## TiTa2Mo3 in P4/mmm
EAM (force field) results
modulus of rigidity (Hill average): 86.16 GPa
VRH-averaged elastic modulus E: 226.7 GPa
elastic constant C11: 298.1 GPa
elastic constant C12: 160.1 GPa
elastic constant C13: 158.1 GPa
elastic constant C33: 295.2 GPa

## intermetallic TaMo8 in I4/mmm, #139, (1 1 0) face, thickness t = 20.0 Å
r²SCAN results
surface formation energy: 3.1 J m-2